[HSE06 on r2SCAN geometries] a-GaZnO (Ga:Zn = 1:1), Ga atom (with a share of the trapped electrons; neighbours O at 1.85, 1.87 and 2.02 Å; nearest metal Ga at 2.55 Å; 1.7 Å from the defect) at an O vacancy (charge 0; the missing O was bonded to 2 Ga and 1 Zn; nearest metals Ga at 1.5 Å, Ga at 1.7 Å, Ga at 3.5 Å, Ga at 3.6 Å and Zn at 3.6 Å) (remark: such values missed their lab check; a learned potential made the glass; includes a lasting rearrangement of the glass): ⁷¹Ga quadrupolar coupling constant C_Q = 20.8 MHz, ηQ = 0.54
[DFT (r2SCAN)] a-GaZnO (Ga:Zn = 5:1), Ga atom (bonded to 4 O at 1.83 to 1.87 Å) (the 2nd highest in coupling of 3 such), defect-free, quenched sample 7 (remark: such values missed their lab check; a learned potential made the glass): ⁷¹Ga quadrupolar coupling constant C_Q = -8.7 MHz, ηQ = 0.29
[DFT (r2SCAN)] Ga2O3 with an amorphous structure, Ga atom (bonded to 5 O; 3.00 Å from the defect) at an O vacancy holding one H (charge -1; as H on metal; the missing O was bonded to 3 Ga; nearest metals Ga at 2.0 Å, Ga at 2.0 Å, Ga at 2.6 Å, Ga at 2.7 Å and Ga at 3.0 Å) (remark: such values missed their lab check; a learned potential made the glass; metals trap two of the electrons): ⁷¹Ga quadrupolar coupling constant C_Q = 15.8 MHz, ηQ = 0.35
[DFT (r2SCAN)] a-InGaZnO (In:Ga:Zn = 1:4:1), Ga atom (bonded to 4 O at 1.83 to 1.93 Å), defect-free, quenched sample 5 (remark: such values missed their lab check; a learned potential made the glass; the sign means little, as η is near 1): ⁷¹Ga quadrupolar coupling constant C_Q = -15.5 MHz, ηQ = 0.96
[HSE06 on r2SCAN geometries] a-InGaZnO (In:Ga:Zn = 1:3:6), Ga atom (bonded to 4 O; 2.58 Å from the defect) at an O vacancy (charge +2; the missing O was bonded to 1 Ga and 3 Zn; nearest metals Zn at 1.7 Å, Ga at 2.3 Å, Ga at 2.6 Å, Zn at 2.8 Å and Zn at 2.8 Å) (remark: such values missed their lab check; a learned potential made the glass; includes a lasting rearrangement of the glass): ⁷¹Ga quadrupolar coupling constant C_Q = 11.8 MHz
[HSE06 on r2SCAN geometries] amorphous In-Ga oxide (In:Ga = 1:5), Ga atom (bonded to 5 O; 3.76 Å from the defect) at an O vacancy (charge +2; the missing O was bonded to 3 Ga; nearest metals Ga at 2.2 Å, Ga at 2.3 Å, Ga at 2.3 Å, Ga at 3.4 Å and In at 3.4 Å) (remark: such values missed their lab check; a learned potential made the glass; the sign means little, as η is near 1): ⁷¹Ga quadrupolar coupling constant C_Q = -15.9 MHz
[DFT (r2SCAN)] amorphous In-Ga oxide (In:Ga = 1:2), Ga atom (bonded to 5 O at 1.83 to 2.21 Å), defect-free, quenched sample 8 (remark: such values missed their lab check; a learned potential made the glass): ⁷¹Ga quadrupolar coupling constant C_Q = 19.1 MHz, ηQ = 0.49
[HSE06 on r2SCAN geometries] a-InGaO (In:Ga = 2:1), Ga atom (bonded to 5 O at 1.88 to 2.06 Å), defect-free, quenched sample 8 (remark: such values missed their lab check; a learned potential made the glass): ⁷¹Ga quadrupolar coupling constant C_Q = -18.3 MHz
[HSE06 on r2SCAN geometries] a-GaZnO (Ga:Zn = 2:1), Ga atom (bonded to 4 O; 3.72 Å from the defect) at an O vacancy (charge 0; the missing O was bonded to 3 Ga; nearest metals Ga at 1.4 Å, Ga at 1.5 Å, Ga at 2.8 Å, Ga at 3.4 Å and Ga at 3.6 Å) (remark: such values missed their lab check; a learned potential made the glass; includes a lasting rearrangement of the glass): ⁷¹Ga quadrupolar coupling constant C_Q = 15.2 MHz
[LAK on r2SCAN geometries] a-InGaZnO (In:Ga:Zn = 2:3:1), Ga atom (neighbours O at 1.86, 1.90, 1.91 and 1.99 Å; H at 1.63 Å; nearest metal Ga at 3.00 Å; 1.63 Å from the defect) at an O vacancy with one H 2.9 Å away (charge -1; as H on metal; the missing O was bonded to 2 In and 2 Ga; the metals nearest to the vacant site are Zn at 0.9 Å, In at 2.2 Å, In at 2.4 Å, Ga at 2.6 Å and Zn at 3.4 Å) (remark: such values missed their lab check; a learned potential made the glass; metals trap two of the electrons, and in HSE06 such forms are almost never as stable as charge +1): ⁷¹Ga quadrupolar coupling constant C_Q = 10.8 MHz, ηQ = 0.86
[LAK on r2SCAN geometries] a-InGaZnO (In:Ga:Zn = 2:1:1), Ga atom (with a share of the trapped electrons; neighbours O at 1.96, 2.00, 2.03 and 2.22 Å; nearest metal Ga at 2.48 Å; 1.63 Å from the defect) at an O vacancy holding one H (charge -1; as H on metal; the missing O was bonded to 1 In, 2 Ga and 1 Zn; nearest metals Ga at 1.6 Å, Ga at 1.6 Å, Zn at 2.1 Å, In at 2.1 Å and In at 3.7 Å) (remark: such values missed their lab check; a learned potential made the glass; it may ionize in a larger cell; metals trap two of the electrons, and in HSE06 such forms are almost never as stable as charge +1): ⁷¹Ga quadrupolar coupling constant C_Q = 18.8 MHz, ηQ = 0.61
[HSE06 on r2SCAN geometries] a-InGaZnO (In:Ga:Zn = 3:2:1), Ga atom (bonded to 5 O; 2.38 Å from the defect) at an O vacancy with two H 2.1 and 4.1 Å away (charge +2; as one H on metal and a hydroxyl; the missing O was bonded to 1 In and 2 Ga; the metals nearest to the vacant site are Ga at 2.4 Å, In at 2.5 Å, Ga at 2.6 Å, In at 3.2 Å and In at 3.3 Å) (remark: such values missed their lab check; a learned potential made the glass): ⁷¹Ga quadrupolar coupling constant C_Q = 10.2 MHz
[HSE06 on r2SCAN geometries] a-InGaZnO (In:Ga:Zn = 1:2:1), Ga atom (bonded to 5 O; to 4 O without the defect; 3.07 Å from the defect) at an O vacancy holding one H (charge +1; as H on metal; the missing O was bonded to 1 In and 2 Ga; nearest metals Ga at 1.8 Å, In at 2.3 Å, Zn at 2.8 Å, Zn at 2.8 Å and Zn at 3.1 Å) (remark: such values missed their lab check; a learned potential made the glass): ⁷¹Ga quadrupolar coupling constant C_Q = 19.2 MHz
[LAK on r2SCAN geometries] amorphous Ga-Zn oxide (Ga:Zn = 1:5), Ga atom (bonded to 4 O; 3.21 Å from the defect) at an O vacancy holding one H (charge -1; as H on metal; the missing O was bonded to 4 Zn; nearest metals Zn at 1.6 Å, Zn at 1.8 Å, Zn at 2.1 Å, Zn at 2.3 Å and Zn at 3.1 Å) (remark: such values missed their lab check; a learned potential made the glass; it may ionize in a larger cell; metals trap two of the electrons, and in HSE06 such forms are almost never as stable as charge +1; the sign means little, as η is near 1): ⁷¹Ga quadrupolar coupling constant C_Q = 11.0 MHz
[DFT (r2SCAN)] a-InGaO (In:Ga = 1:1), Ga atom (bonded to 4 O at 1.80 to 1.92 Å), defect-free, quenched sample 6 (remark: such values missed their lab check; a learned potential made the glass; the sign means little, as η is near 1): ⁷¹Ga quadrupolar coupling constant C_Q = -26.1 MHz, ηQ = 0.93